{"formula": "amorphous SiO2 surface bearing 4.1 OH groups per nm²", "case": "reaction [C2H3O2]* + WCl5 → Cl* + [C2H3O2]WCl4 at a full inhibitor layer of acetic acid (bound by AcOH + OH* → C2H3O2* + H2O; 3.4 per nm²), surface cell area 1.45 nm², p = 10 Pa", "xc": "transition-state theory on r2SCAN+rVV10", "remark": "not checked against measurements; one patch of a glass that a learned potential made; the slab has a lower form; with estimated vibrations", "Arrhenius activation energy for desorption of the gaseous product at 400 °C [eV]": 0.74, "log10 of the frequency factor for desorption of the gaseous product in s⁻¹ at 400 °C": 18.1, "log10 k_des (k_des in s⁻¹) for the gaseous product at 400 °C": 12.5}
{"formula": "phosphorus at the commensurate interface between Cu(111) and the Ta-terminated (0001) surface of trigonal Ta2N", "case": "interfacial solute density of one atom per 0.72 nm², 13:9 surface cells in coincidence at 13.9°, Ta2N side strained by -1.2% and -1.2%", "xc": "DFT-r2SCAN", "remark": "not checked against measurements; an idealized interface, with no sites tried inside the Ta2N; the conductor would break within itself first", "solute segregation energy to the free Ta2N fracture surface relative to a substitutional site in bulk Cu (negative if bound) [eV]": -2.37}
{"formula": "tetragonal P42/nmc ZrO2 co-doped with Nb on 12.5% of cation sites and N on 6.25% of anion sites", "case": "fully relaxed Zr28Nb4O60N4 supercell, one special quasi-random structure", "xc": "HSE06 on r2SCAN+rVV10 geometries", "remark": "the same calculation in r2SCAN+rVV10 missed its lab check", "relative energy with respect to the ferroelectric Pca2_1 phase [meV per formula unit]": 22.7}
{"formula": "the gas-phase dissociative electron attachment e⁻ + InCl2(OEt) → InCl(OEt)⁻ + Cl", "xc": "ωB97M-V//ωB97X-D3(BJ)", "remark": "not checked against measurements", "thermodynamic energy threshold E_thr at 0 K [eV]": 0.75}
{"formula": "WCl5/Si(111):H, with each top-layer Si bonded to a single H", "case": "0.87 intact molecules per nm²", "xc": "r2SCAN+rVV10", "closest bonding distance of adsorbate W to surface H [Å]": 2.15, "largest change in W–Cl bond distance upon adsorption [Å]": 0.038}
{"formula": "tetragonal KNbO3(001) thin film (space group P4mm) with aluminum (001) top and bottom electrodes shorted together", "case": "17 cation planes thick, ending in KO, fcc Al strained to fit the film, abrupt single-domain model", "xc": "PBEsol on r2SCAN+rVV10 geometries", "remark": "not checked against measurements; an electrode reconstructed; sensitive to the k-mesh; carriers spilled into the film in r2SCAN+rVV10, so barriers and fields reflect a pinned band edge, not the interface", "electric field across the film thickness (negative when opposing the polarisation) [MV/cm]": -0.7}
{"formula": "bare monoclinic HfO2(-111)", "case": "ordered monolayer of the carboxylic acid C12H22O2 (R-COOH → RCOO* + H*, R = undec-10-enyl, H* on a surface anion)", "xc": "optB88-vdW on rev-vdW-DF2 geometries", "remark": "not checked against measurements; a small difference, which magnifies errors", "ΔE_rxn per additional molecule for a coverage change from 2.29 to 4.58 nm⁻² (exothermic if negative) [eV]": -2.9}
{"formula": "clean TiN(100)", "case": "reaction RuO4 → RuO3* + O* at a full inhibitor layer of thiophene (bound by thiophene → C4H3S* + ½ H2; 3.9 per nm²), less one molecule per cell,, surface cell area 1.78 nm², p = 10 Pa", "xc": "transition-state theory on rev-vdW-DF2//r2SCAN+rVV10", "remark": "not checked against measurements; an unconfirmed saddle; other bonds change too; with estimated vibrations", "log10 of the backward rate constant (s⁻¹) at 250 °C": 6.8}
{"formula": "Al on Si's site with added H near the interface of nitrided SiO2 on the polar faces of 4H-SiC", "case": "3.1 Å into the 4H-SiC from interface 1, the Si face, (0001), of 4H-SiC against nitrided SiO2", "xc": "DFT-r2SCAN", "remark": "one site in one model; not checked against measurements", "binding energy (positive if bound) relative to interstitial H 4.9 Å into the 4H-SiC (Fermi level at the VBM of 4H-SiC) [eV]": 1.70, "binding energy (positive if bound) relative to interstitial H 4.9 Å into the 4H-SiC (Fermi level at mid-gap of 4H-SiC) [eV]": 1.70, "binding energy (positive if bound) relative to interstitial H 4.9 Å into the 4H-SiC (Fermi level at the CBM of 4H-SiC) [eV]": -0.74}
{"formula": "polar dissociation of Si2H6(g) to SiH3⁺ + SiH3⁻ by electron collision", "xc": "ωB97M-V//ωB97X-D3(BJ)", "remark": "not checked against measurements", "thermodynamic energy threshold E_thr at 0 K [eV]": 9.81}
{"formula": "the aqueous half-reaction [MoO2Cl(OH)(H2O)2] + e⁻ ⇌ [MoOCl(OH)3(H2O)]⁻", "xc": "LC-ωPBE-D3(BJ)/SMD//B3LYP-D4 with no outer waters and a literature proton hydration energy", "remark": "the same calculation in ωB97M-V/SMD missed its lab check; the method's mean absolute error on like measurements is 0.44 V", "standard reduction potential vs. SHE [V]": 0.24}
{"formula": "molecule of O2 occupying an interstice of the amorphous InGaZnO4 network", "case": "void-adjacent site whose q = 0 configuration is triplet O2 bound end-on to Zn, O–Zn = 2.46 Å, distal O not metal-bound", "xc": "DD-PBE0", "remark": "a learned potential made the glass; not checked against measurements, and a related check on crystals missed; one site in one model", "effective U parameter (correlation energy) [eV]": 1.02}
{"formula": "*MoO(NH)(OH) + *H → *MoO(NH) + *H2O over Mo/N-terminated β-phase Mo2N(001)", "xc": "harmonic transition-state theory on r2SCAN+rVV10//rev-vdW-DF2", "remark": "the same calculation in rev-vdW-DF2 missed its lab check on barriers", "lg(kf/s⁻¹) at 200 °C, site-normalised, unit coverages": -0.6, "lg(kf/s⁻¹) at 300 °C, site-normalised, unit coverages": 1.9, "lg(kf/s⁻¹) at 400 °C, site-normalised, unit coverages": 3.6, "lg(k_rev/s⁻¹) at 300 °C, site-normalised, unit coverages": 7.8}
{"formula": "structure with 7 atomic layers of bcc tantalum (110) sandwiched between fcc rhodium (111) leads", "case": "layers named in order from the bottom, domain matching 11:9:11 in surface cells, strain within 0.4%, close-packed rows offset in azimuth by 5° then 5° relative to the preceding layer, two leads crystallographically aligned", "xc": "r2SCAN + Landauer transport", "remark": "this method missed its lab check on sharp joins of pure metals; an idealized interface; it has moments that may be an artifact", "ASR (area-specific resistance) [fΩ m²]": 1.58, "R̄ [%]": 77.7, "G/A (Landauer) [×10¹⁵ S/m²]": 0.4919}
{"formula": "the gas-phase reaction Ti(NMe2)4 → TiH(NMe2)3 + MeN=CH2", "xc": "transition-state theory on r2SCAN-D4//PBE0-D3(BJ)", "remark": "not checked against measurements", "log10(k∞/s⁻¹) at 200 °C": -9.3, "log10(k∞/s⁻¹) at 300 °C": -5.3, "log10(k∞/s⁻¹) at 400 °C": -2.6}
{"formula": "Si3N4/Al0.25Ga0.75N system (polar Al0.25Ga0.75N orientations)", "case": "N atom (bonded to 2 Al at 1.90 to 1.91 Å and 2 Ga at 1.95 to 1.97 Å; 6.0 Å into the Al0.25Ga0.75N from the interface at the N face (000-1) of Al0.25Ga0.75N) in a stack", "xc": "PBEsol ΔSCF on HSE06 geometries", "remark": "atoms' shifts narrowly missed their lab check; one small model of the interface", "N 1s CLS vs. mean BE inside Al0.25Ga0.75N [eV]": -0.09, "initial-state contribution to the N 1s core-level shift relative to the mean line inside the Al0.25Ga0.75N [eV]": -0.20, "electronic relaxation contribution to the N 1s BE shift from the average over interior nitrogen atoms of the Al0.25Ga0.75N [eV]": 0.11}
{"formula": "zinc-blende AlP", "sg": "F-43m", "case": "Y on Al's site, with the pure elements as reservoirs", "xc": "rev-vdW-DF2 with HSE06 band edges", "remark": "not checked against measurements", "E_form (EF at midgap) [eV]": 0.29, "thermodynamically stable charge state at EF = E_VBM + Eg/2 [e]": 0.00}
{"formula": "dissociation of adsorbed (CH3)3CNH2 into adsorbed CH3C(CH2)(CH3)NH2 and H on Ru(0001) at an EtCp precoverage of 1.9 nm⁻²", "case": "A = 1.59 nm²", "xc": "rev-vdW-DF2", "remark": "this method missed its lab check on clean surfaces' barriers; any barrier to entering the layer is left out", "saddle-point energy with respect to the gaseous reactant [eV]": -0.37}
{"formula": "atomic H adsorbed on bare WC(0001), ending in W", "case": "adsorbate loading of 1.14 per nm²", "xc": "r2SCAN+rVV10", "net atoms-in-molecules (Bader) charge on the adsorbate [e]": -0.58, "Φ(with adsorbate) − Φ(without adsorbate) [eV]": -0.13, "absolute value of the Hirshfeld magnetic moment on the adsorbate [Bohr magnetons]": 0.00}
{"formula": "Cu(111) (clean surface)", "case": "tricarbonyl(2,3-dimethylbutadiene)ruthenium adsorbed on a full inhibitor layer of ethanol (bound by EtOH → C2H5O* + ½ H2; 4.7 per nm²), surface cell area 1.48 nm², p = 10 Pa", "xc": "transition-state theory on rev-vdW-DF2//r2SCAN+rVV10", "remark": "not checked against measurements; with estimated vibrations", "base-10 logarithm of the equilibrium fractional coverage of the intact adsorbate at 250 °C, without reactions": -11.6}
{"formula": "isolated neutral Sc–In atom pair", "case": "zero of energy at infinitely separated atoms, lowest electronic state obtained", "xc": "scalar-relativistic MP2", "remark": "not checked against measurements", "E_int at R = 2.4 Å [eV]": 0.148, "E_int at R = 2.6 Å [eV]": -0.323}
{"formula": "otherwise H-passivated 4H-SiC(000-1) surface with bilayer-high steps", "case": "reaction CH3* + H* → CH4(g) (recombinative desorption) at two neighbouring atoms of a step's edge (Si-CH3 and Si-H), surface supercell of 2.62 nm²", "xc": "ωB97M-V//r2SCAN+rVV10", "remark": "not checked against measurements; a state with two lone dangling bonds may have a lower, spin-polarized form; a structure isn't fully relaxed; its electronic state is in doubt", "reaction energy including product desorption [eV]": 3.28, "E_rxn, adsorbed final state, no desorption [eV]": 3.10, "desorption energy of the gas-phase product [eV]": 0.17}
{"formula": "non-crystalline In-Zn oxide of metal composition In:Zn = 2:1", "case": "O atom (of a hydroxyl; neighbours In at 2.14 Å (which has 6 O), In at 2.17 Å (6 O); H at 0.976 Å; 0.98 Å from the defect) at interstitial H (charge -1; as a hydroxyl; nearest metals In at 2.5 Å, In at 2.8 Å, In at 2.8 Å, In at 3.1 Å and In at 3.4 Å)", "xc": "HSE06 ΔSCF on r2SCAN geometries", "remark": "a learned potential made the glass; metals trap two of the electrons, and in HSE06 such forms are almost never as stable as charge +1; includes a lasting rearrangement of the glass; without the cell's charged background, about 0.2 eV higher per unit of positive charge", "EB(O 1s) − ⟨EB(O 1s, defect-free film)⟩ [eV]": 0.70}
{"formula": "AlCl3 on a-Si3N4 with 4.3 NH2 and 4.3 NH per nm²", "case": "0.86 intact molecules per nm²", "xc": "r2SCAN+rVV10", "remark": "not checked against measurements; one small patch, and a learned potential made the glass; the surface is metastable, as it has a lower form", "binding energy relative to ½ Al2Cl6 (negative = more stable than ½ Al2Cl6) [eV]": -1.81}
{"formula": "isolated neutral Al–Sr atom pair", "case": "zero of energy at infinitely separated atoms, lowest electronic state obtained", "xc": "scalar-relativistic LDA", "remark": "not checked against measurements", "E_int at R = 1.8 Å [eV]": 6.324, "E_int at R = 2 Å [eV]": 3.146, "E_int at R = 2.2 Å [eV]": 1.263, "E_int at R = 2.4 Å [eV]": 0.195, "E_int at R = 2.6 Å [eV]": -0.332, "E_int at R = 2.8 Å [eV]": -0.581}
{"formula": "aqueous oxidation of the Si-Si bond of SiH2(OH)-Si(SiH3)(GeH3)2 (a cluster model of SiGe) by peracetic acid", "case": "with 3 extra water molecules treated explicitly, 1 mol L⁻¹ etchant, oxidation via a multistep mechanism", "xc": "ωB97M-V/C-PCM//B3LYP-D4", "remark": "this method missed its lab check; the change with temperature is unreliable", "log₁₀(k_TST/s⁻¹) per bond (80 °C, [etchant] = 1 M)": -3.9}
{"formula": "bare (111) surface of cubic bixbyite Y2O3", "case": "O atom (in ClMoO2; bonded to Mo, and to Y of the surface) of reacted MoO2Cl2 (split into ClMoO2 (on O and Y) and Cl (on Y)), coverage = 0.52/nm2", "xc": "r2SCAN+rVV10", "remark": "other products may be lower", "r(O-Mo) [Å]": 1.76, "O–Y bond length to the surface [Å]": 2.43, "height above the topmost non-hydrogen atom of the adsorbate-free surface [Å]": 1.4}
{"formula": "Gd-doped polar orthorhombic Hf0.5Zr0.5O2 (Pca2₁) with Gd on 6.25% of cation sites and charge-compensating vacancies on 1.56% of O sites", "case": "(111)-oriented film, ε = +3% (biaxial), one Hf15Zr15Gd2O63 special quasirandom structure, monodomain, x1 along the long cell axis, x3 along P referenced to fluorite", "xc": "r2SCAN+rVV10", "clamped-ion piezoelectric coefficient e33 [C/m2]": 0.53, "e33^int [C/m2]": -2.65, "clamped-ion component C33 of the elastic tensor [GPa]": 409}
{"formula": "interstitial O at the coincidence interface of Si-terminated NiSi2(111) with Ti-terminated TiN(111)", "case": "interfacial solute density of one atom per 0.88 nm², 7:12 surface cells in coincidence at 10.9°, TiN side strained by -2.8% and -2.8%", "xc": "RPBE", "remark": "not checked against measurements; an idealized interface, with no sites tried inside the TiN", "most negative segregation energy from an interstitial site in bulk NiSi2 (negative if segregation is favoured) [eV]": -1.76}
{"formula": "(100) HfF4", "case": "reaction HfBr* + F* + SiBr4(g) → HfBr2* + SiFBr3(g) at a top Hf atom (originally bonded to 6 F), cell area 1.52 nm²", "xc": "RPBE//r2SCAN+rVV10", "remark": "not checked against measurements; a state may be metastable", "ligand-uptake reaction energy [eV]": 0.30}
{"formula": "Be-doped rock-salt MgO (2 Be replacing Mg in 16 formula units)", "case": "one quasi-random atomic arrangement, (001) film strained +1% along both in-plane directions, symmetry P1, pseudo-cubic axes ordered a ≤ b", "xc": "DFT-PBEsol", "remark": "not checked against measurements", "lattice parameter along the a axis [Å]": 4.226, "cell length b [Å]": 4.241, "cell parameter along the c axis [Å]": 4.158, "unit-cell volume per formula unit (V/Z) [Å³]": 18.63, "maximum angular distortion of the unit cell from 90° [°]": 0.6}
{"formula": "Mg and Mo co-doped wurtzite GaN (6.25% and 2.08% of cation sites, respectively)", "case": "fully relaxed Ga44Mg3MoN48 supercell, one special quasi-random structure", "xc": "DFT-r2SCAN", "remark": "not checked against measurements", "c-axis longitudinal acoustic velocity with piezoelectric stiffening [km s⁻¹]": 7.89}